* a (110) superlattice of rutile TiO2 and GeO2, 2 and 2 cation planes in turn, stress-free: DFT (PBEsol) (remark: not checked against measurements) energy with respect to 0.5 rutile TiO2 + 0.5 rutile GeO2 21.9 meV per formula unit